Calculated properties

PBEsol ΔSCF on r2SCAN+rVV10 geometries predicts that a surface O atom (bonded to Si, and to Al of the adsorbate; 0.3 Å below the adsorbate-free surface's top heavy atom) beside the adsorbed product of the step O-AlMe(OiPr)* → O-AlHMe* + Me2C=O (earlier: AlMe2(OiPr) monomer binds at O-H and loses Me as CH4) on OH-terminated α-cristobalite SiO2(101) bearing 4.9 single Si–OH groups per square nanometer (surface concentration Γ = 0.61 nm⁻²) (remark: its lab check passed, but had no case like this; the product may have lower forms) has an O 1s core ionization energy (relative to the vacuum level of the surface with no adsorbate, calibrated using one experimental peak) of 536.72 eV and a binding energy offset of the oxygen 1s photoemission peak from the substrate's own peak of -1.22 eV.
PBEsol ΔSCF on r2SCAN+rVV10 geometries gives a surface O atom (bonded to H and Hf, and to Si of the adsorbate; donating an H bond to O; 0.1 Å below the adsorbate-free surface's top heavy atom) beside intact adsorbed SiBr4 on hydroxylated monoclinic HfO2 (-111) facet with 2.3 terminal OH and 2.3 μ-OH groups per nm² (surface concentration Γ = 0.76 nm⁻²) (remark: its lab check passed, but had no case like this; partly dissociated, with a bond stretched by over 18%; at best metastable, as a reacted form is lower) an O 1s core ionization energy (relative to the vacuum level of the surface with no adsorbate, calibrated using one experimental peak) of 537.09 eV and a binding energy offset of the oxygen 1s photoemission peak from the substrate's own peak of 1.74 eV.